DFT results

| Crystal | Symmetry | Method | Magnetic moment [μB/atom] |
|---|---|---|---|
| GeWO5 | I4/mmm | r²SCAN+rVV10 | 0.00 |